First-principles data

Σ = 3 (112) boundary in molybdenum with one atom removed from its spacious site and another from its crowded site (4-fold cell) by r2SCAN (CP2K, on a learned potential's structure, transmission mesh ang: 180) → specific resistance 0.8812 fΩ m²
Sb-doped a-Ti<sub>0.50</sub>(Si,Ge)0.50/Si<sub>0.5</sub>Ge<sub>0.5</sub> contact (sample 22, dopant on Ge site 3 in plane 4, with 2 Ge and 2 Si neighbors) by HSE06 + spin-orbit coupling → segregation energy from the bulk -0.524 eV, shift of the electron barrier -0.685 eV
a Σ19(116) grain boundary in Cu with C in hole 1 and C for its roomy atom, in a 2-fold cell by PET-MAD (a learned potential) → segregation energy per defect -0.723 eV, boundary energy 0.491 J/m², excess volume 0.431 Å
Σ9(221) Cu with O_i at GB site 1 by LDA (SIESTA, on a learned potential's structure, basis: double-ζ polarised) → specific resistance 0.8102 fΩ m²
O<sub>2</sub>/Ag(111) (clean surface) by r2SCAN (VASP) → O2 dissociation barrier 0.62 eV, O2 dissociative adsorption energy -0.921 eV, work function before O2 arrives 4.50 eV
Sn-on-Si defect in atomic layer 4 (site 3, next to 4 Si atoms) of the Si/amorphous Ni<sub>0.50</sub>Si<sub>0.50</sub> junction, sample 4 by r2SCAN (VASP, relaxed) → segregation energy from the bulk -0.0387 eV, shift of the electron barrier -0.0189 eV, volume added by the dopant 7.19 Å³
Σ13(320) molybdenum grain boundary decorated with one oxygen atom in each of interstitial voids 1 and 2 by PET-MAD (a learned potential) → segregation energy per defect -2.10 eV, boundary energy -0.188 J/m², excess volume 0.416 Å
O–Si(IV)–O migration pathway of silicon at the interface between (110)-oriented silicon and SiO<sub>2</sub> (model D, around site 12, 128° and 127° Si–O–Si angles) by PET-MAD (a learned potential) → formation energy relative to the atom in crystalline Si 4.31 eV, energy change in the hop 0.404 eV